Computed values

bare amorphous InGaZnO4, C atom (bonded to 3 H and C; C-C 1.53 Å; 0.6 Å above the adsorbate-free surface's top heavy atom) of intact adsorbed GaEt3, coverage 0.86 per nm²; r2SCAN on r2SCAN+rVV10 geometries (remark: one small patch, and a learned potential made the glass; partly dissociated, with a bond stretched by over 18%; at best metastable, as a reacted form is lower); net Bader charge of the carbon atom in the ground state -0.05 e; q_Bader(C) with the core hole (hole charge included) -1.13 e; Bader electron gain ΔN of the adsorbate in response to core ionization (overestimates the transferred charge) 0.09
InAs in F-43m, Tl on In's site at the intrinsic stacking fault on (111), charge 0; r2SCAN (VASP); Q_Bader(Tl), site nearest the fault plane 0.4 e; d_min(Tl–As) at the site closest to the fault plane 2.699 Å; off-center displacement of Tl at the site closest to the fault plane 0.01 Å; Bader charge on Tl in the bulk-like region far from the fault 0.4 e; distance from Tl to its nearest As neighbor in the bulk-like region far from the fault 2.697 Å; distance of the Tl atom from its ideal site in the bulk-like region far from the fault 0.00 Å
alpha-cristobalite SiO2 (101) surface carrying 4.9 × 10¹⁴ single silanols/cm², band of the O-H stretch of weakly hydrogen-bonded OH bonded to Si (one mode per cell) at the reacting site after the step O-H* + SiMe2(NMe2)2 → O-SiMe(NMe2)2* + CH4, 1.6 nm² cell; r2SCAN+rVV10 (remark: such values missed their lab check in r2SCAN+rVV10; the product may have lower forms; rough for a hydrogen-bonded group); fundamental frequency in the Morse oscillator model 3538 cm⁻¹
antiparallel bilayer of GaS on H-MoTe2 in AbA CbbC stacking, sites lettered from the bottom, anions in capitals, strained to a common lattice; optB86b-vdW (remark: not checked against measurements; sensitive to the choice of valence shells); energy relative to AbA BaaB stacking 12.37 meV per unit cell; interlayer distance between facing atomic planes 3.349 Å
complex of a Ga vacancy and added H near the a-Al2O3/a-InGaZnO4 heterointerface, 2.2 Å into the amorphous InGaZnO4 from interface 1; HSE (remark: one site in one model; includes a wider rearrangement of the stack; the passivant doesn't stay bonded at the defect; not checked against measurements); dissociation energy for release of a free H atom, defect charge q = 0 in both initial and final states 4.42 eV
amorphous phase of In-Ga-Zn-O with 10:1:1 cation stoichiometry, O atom (of a hydroxyl; neighbours Zn at 2.12 Å (which has 4 O), In at 2.19 Å (5 O), In at 2.20 Å (6 O); H at 0.982 Å; 0.98 Å from the defect) at interstitial H (charge +1; as a hydroxyl; nearest metals In at 2.5 Å, In at 2.6 Å, Zn at 2.8 Å, In at 3.1 Å and Ga at 3.3 Å); r²SCAN (remark: not checked against measurements; a learned potential made the glass; without the cell's charged background, about 0.2 eV higher per unit of positive charge; with the core hole its sign may differ); initial-state O 1s binding energy relative to the average for oxygen in the defect-free film 1.49 eV; O 1s binding energy shift in the initial-state approximation, relative to the same atom without the defect 1.82 eV
amorphous Al2O3 with 7.2 OH per nm², reaction O-H* + Hf(OtBu)4 → O-Hf(OtBu)3* + tBuOH (Hf(OtBu)4 = tetrakis(tert-butoxo)hafnium), 2.22 nm² cell, gas at 10 Pa; transition-state theory on r2SCAN+rVV10 (remark: this method missed its lab check on sticking probabilities; an approximate top, which may be no true saddle; includes a surface proton's move; one patch of a glass that a learned potential made; other bonds change too; the slab has a lower form); common logarithm of the net per-site reaction rate in s⁻¹ at 150 °C, competition from other reactions ignored 4.1; common logarithm of the net per-site reaction rate in s⁻¹ at 250 °C, competition from other reactions ignored 4.0; common logarithm of the net per-site reaction rate in s⁻¹ at 350 °C, competition from other reactions ignored 4.0; common logarithm of the net per-site reaction rate in s⁻¹ at 450 °C, competition from other reactions ignored 3.9
clean (0001) surface of ruthenium, reaction Ru(EtCp)2 → C14H17Ru* + H* (by C-H scission; Ru(EtCp)2 = bis(ethylcyclopentadienyl)ruthenium) at a full inhibitor layer of chlorotrimethylsilane (bound by SiMe3Cl → SiC3H8Cl* + ½ H2; 1.9 per nm²), less one molecule per cell,, 1.57 nm² cell; r2SCAN+rVV10 (remark: not checked against measurements; an unconfirmed saddle; the inhibitors move aside, over an unknown barrier; the reference layer relaxed to a lower form); ΔE‡ relative to the separated reactants -1.22 eV; surface reaction barrier starting from the adsorbed state 0.52 eV; ΔE_TS = E_TS(with inhibitor) − E_TS(without inhibitor), best site on each surface 1.07 eV
Br atom loss from gaseous MoBr2 to form MoBr; CCSD(T)//ωB97X-D3(BJ) (remark: not checked against measurements); bond cleavage energy at 0 K 3.28 eV
o-hafnium(IV) oxide in Pca2_1, #29, diffusion of interstitial Ni, path: the lowest for long-range travel along one line, charge 0; GGA-PBEsol (remark: not checked against measurements); migration barrier 1.01 eV; activation volume for migration (positive when the barrier increases with pressure) 2.8 Å3; slope of migration energy vs. tensile biaxial strain in the (001) plane -76 meV/%; strain derivative of the migration barrier for uniaxial stress along [100] (tensile strain positive) -63 meV/%
the reaction CH3CHC* → CH2CHC* + H* on Rh(211); RPBE//rev-vdW-DF2; activation energy (E_a) relative to the adsorbed reactant state 0.35 eV
Al/Sc-terminated Al3Sc(111): Al(Me-amd)I2* -> AlI2* + Me-amd*, Me-amd: N,N'-dimethylacetamidinate; harmonic transition-state theory on RPBE//rev-vdW-DF2 (remark: an adsorbate has partly split; DFT didn't follow the whole path); log10(k_f/s⁻¹) at 200 °C -0.6; log10(k_f/s⁻¹) at 300 °C 1.5; log10(k_f/s⁻¹) at 400 °C 3.0
Sc,Ta:HfO2, orthorhombic Pbcn, 12.5% Sc + 12.5% Ta on cation sites, stress-free, one quasi-random Hf24Sc4Ta4O64 cell; GGA-PBEsol (remark: not checked against measurements); total energy difference with respect to the polar Pca2_1 polymorph 35.5 meV per formula unit
2H-WSe2 in P63/mmc, interstitial K, in the growth that favours it most, with chemical potentials relative to the elements of -1.48 eV for K; r2SCAN+rVV10 with HSE06 band edges + a hydrogenic model with r2SCAN's band mass (remark: a lower state may be missing; not converged with the cell's size; not checked against measurements); defect formation energy of the 0 charge state for E_F at the valence band edge 3.36 eV
pair of neutral Rb and Re atoms in vacuum, lowest electronic state found, spin-unrestricted; scalar-relativistic r2SCAN; spin-squared expectation value ⟨S²⟩ at 0.35 Å 2.04; spin-squared expectation value ⟨S²⟩ at 0.4 Å 0.00; spin-squared expectation value ⟨S²⟩ at 0.45 Å 0.00; spin-squared expectation value ⟨S²⟩ at 0.5 Å 0.00; spin-squared expectation value ⟨S²⟩ at 0.6 Å 0.00; spin-squared expectation value ⟨S²⟩ at 0.7 Å 0.00
As-doped 2H-WSe2 (P63/mmc) with 2.08% of Se sites substituted (6.7×10²⁰ cm⁻³), bulk layered crystal, periodic array of neutral dopants, at the undoped r2SCAN+rVV10 lattice; r2SCAN+rVV10 (remark: not checked against measurements; rough, as the carriers share unlike valleys); mean linear eigenstrain of the cell -0.126 %; Δc/c upon cell relaxation -0.666 %; lattice strain perpendicular to the c axis upon cell relaxation 0.143 %; linear lattice strain per unit dopant concentration -1.88 Å3; computed strain-only band gap change ΔE_g on doping -0.033 eV
the reaction SiH3N(CH3)2* → SiH2N(CH3)2* + H* on Mo(321); harmonic transition-state theory on r2SCAN+rVV10//rev-vdW-DF2 (remark: the same calculation in rev-vdW-DF2 missed its lab check on barriers; it probably has a faster way to split); log10(k_f/s⁻¹) at 200 °C 13.0; log10(k_f/s⁻¹) at 300 °C 13.1; log10(k_f/s⁻¹) at 400 °C 13.1; log10 of the reverse rate coefficient in s⁻¹ per surface site at 300 °C, for unit coverages of the reacting species 5.0; base-10 logarithm of the reactive sticking coefficient at 300 °C 0.0
amorphous Ga2O3 (a-Ga2O3), O atom (bonded to 3 Ga; 3.62 Å from the defect) at interstitial H (charge -1; as a hydroxyl; nearest metals Ga at 2.4 Å, Ga at 2.5 Å, Ga at 2.5 Å, Ga at 2.6 Å and Ga at 2.9 Å); r²SCAN (remark: not checked against measurements; a learned potential made the glass; metals trap two of the electrons, and in HSE06 such forms are almost never as stable as charge +1; without the cell's charged background, about 0.2 eV higher per unit of positive charge; with the core hole its sign may differ); initial-state O 1s binding energy relative to the average for oxygen in the defect-free film 0.53 eV; O 1s binding energy shift in the initial-state approximation, relative to the same atom without the defect 0.26 eV
pristine copper (111) substrate, C atom (in C5H5Ru; bonded to H, 2 C and Ru; one of 5 alike) of the adsorbed product of the step RuCp2 → Ru(C5H5)* + C5H5*, coverage 1.14 per nm²; r2SCAN+rVV10 (remark: the product may have lower forms); bond length d(C-H) 1.08 Å; internuclear distance of the carbon-carbon bond 1.43 Å; bond length d(C-Ru) 2.16 Å; height z (z = 0 at the top heavy atom of the adsorbate-free surface) 3.6 Å
Pt(CH2CHCH2)2 + Si2H6 → Pt(CH2CHCH2)(SiH3) + SiH3CH2CHCH2 (silylation, gas phase); transition-state theory with Eckart tunneling on ωB97M-V//ωB97X-D3(BJ) (remark: not checked against measurements; the pair may be trapped as a complex); log10 of the per-collision reaction probability at 100 °C in the high-pressure limit -11.5; log10 of the per-collision reaction probability at 200 °C in the high-pressure limit -10.2; log10 of the per-collision reaction probability at 300 °C in the high-pressure limit -9.4; log10 of the per-collision reaction probability at 400 °C in the high-pressure limit -8.8
8-formula-unit SrTiO3 perovskite supercell with 1 Ca substituted for Sr, stress-free, space group P1, pseudocubic axes a ≤ b ≤ c; GGA-PBEsol (remark: not checked against measurements; functionals disagree on whether it's polar; the cell is polar, so this may be a frozen ferroelectric's response; omits the quantum motion that keeps real SrTiO3 non-polar; includes local shifts around the defects); ionic polarisation (point-charge model, formal valences) 12.3 μC cm⁻²
SiCl2 on mono-Cl-terminated Si(100)-(2×1), both dimer atoms carrying one Cl each, coverage 0.85 per nm², intact; r2SCAN+rVV10 (remark: at best metastable, as a reacted form is lower in r2SCAN+rVV10); distortion energy of the surface on adsorption 0.00 eV; E_def(adsorbate) 0.00 eV; interaction energy of adsorbate and substrate frozen in their adsorbed geometries -0.28 eV; nonlocal correlation contribution to the adsorption energy (dispersion) -0.18 eV; adsorption ΔZPE 0.01 eV; highest adsorbate harmonic frequency 497 cm⁻¹
aqueous [Ru(C3H4N2)(H2O)5]²⁺, octahedral, singlet, ligand bound by 1 ring N, protonated at ring N; ligand, in any protonation state: imidazole; ωB97M-V/SMD//B3LYP-D4 with no outer waters; IAO partial charge of Ru 0.90 e; intrinsic atomic orbital charge on the imidazole ligand 0.26 e; average net charge per water ligand from IAO population analysis 0.17 e; maximum hydrogen IAO charge 0.435 e
aq. HO2⁻ oxidation of In(OH)2(H2O)-PH2 (In-P bond, cluster model for InP), 3 further explicit waters, etchant at 1 mol/L, multistep oxidation; ωB97M-V/SMD//B3LYP-D4 (remark: this method missed its lab check; B3LYP-D4 and ωB97M-V disagree, so the saddle may be misplaced; probably too high, as this functional overestimates saddles with a long O-O bond; the metal has fewer neighbors than in many solids, so may react far more easily than its film; the metal may hold too few waters; ωB97M-V's barriers on metals are below measured ones); overall free-energy barrier ΔG‡ (25 °C, largest climb from the reactants or any earlier minimum) 115.3 kJ/mol; lg(k/s⁻¹) per bond from Eyring theory at 25 °C and c(etchant) = 1 mol/L -7.4
amorphous In2O3 (a-In2O3), O atom (bonded to 3 In; 3.79 Å from the defect) at interstitial H (charge -1; as a hydroxyl; nearest metals In at 2.9 Å, In at 2.9 Å, In at 2.9 Å, In at 3.0 Å and In at 3.0 Å); LAK on r2SCAN geometries (remark: such values missed their lab check; a learned potential made the glass; it may ionize in a larger cell; metals trap two of the electrons, and in HSE06 such forms are almost never as stable as charge +1; includes a lasting rearrangement of the glass); ¹⁷O quadrupole coupling C_Q (eQV_zz/h) -4.50 MHz
gas-phase reaction SiCpH3 → SiH3 + Cp; ωB97M(2)//PBE0-D3(BJ) (remark: not checked against measurements); reaction enthalpy for bond cleavage at 298 K 304.5 kJ/mol
ScSi (scandium monosilicide) in Cmcm, #63, migration of a lattice Si atom into a neighboring V_Si site, 3.99 Å jump with fractional vector -1, 0, 0; RPBE (remark: not checked against measurements; not relaxed in its magnetic state); migration barrier 3.67 eV
polar orthorhombic (Pca21) Hf0.5Zr0.5O2 with Y on 6.25% of the cation sites and compensating vacancies on 1.56% of the O sites, (001) film at -2% biaxial strain, one quasi-random Hf15Zr15Y2O63 cell, single domain, axis 1 the long one and 3 along the polarization as counted from fluorite; r²SCAN (remark: not checked against measurements); d33,f along the film normal -1.68 pm/V
pristine tungsten (110) substrate, surface W atom (bonded to 10 W, and to Si and Cl of the adsorbate; 0.1 Å above the adsorbate-free surface's top heavy atom) beside reacted Si(nPr)Cl3 (split into C3H7Si (on W) and 3 × Cl (on W)), coverage 0.88 per nm²; RPBE ΔSCF on r2SCAN+rVV10 geometries (remark: its lab check passed, but had no case like this; other products may be lower); W 4f7/2 binding energy (referenced to the Fermi level, calibrated to one measured line) 31.24 eV; W 4f7/2 binding energy shift relative to the substrate peak -0.15 eV
the gas-phase dissociative electron attachment e⁻ + BiF5 → BiF4⁻ + F; PBE0-D3(BJ)//ωB97X-D3(BJ) (remark: not checked against measurements); thermochemical threshold at 0 K -2.82 eV
Mg-doped, O-deficient tetragonal Hf0.5Zr0.5O2 (P42/nmc) with Mg on 6.25% of cation sites and compensating vacancies on 3.12% of O sites, clamped to the polar phase's (111) plane at +2% biaxial strain, in its own lowest orientation, one quasi-random Hf15Zr15Mg2O62 cell; GGA-PBEsol (remark: not checked against measurements; the tetragonal cell is distorted, and is tetragonal only on average); shortest edge length of the pseudo-cubic unit cell 5.087 Å; median of the three pseudocubic lattice parameters 5.093 Å; pseudocubic long-axis length 5.177 Å
wurtzite GaN in P63mc, As on Ga's site, charge +2, no free-carrier scattering, 1e20 defects/cm³, averaged over directions; PBEsol (partly with r2SCAN force constants) + T-matrix and Boltzmann transport (remark: the same calculation in r2SCAN missed its lab check on dopants that give free carriers; the defect's scattering is probably a little low); reduction in lattice thermal conductivity at 300 K 25 %; additional thermal resistivity at 300 K 1.5 m K/kW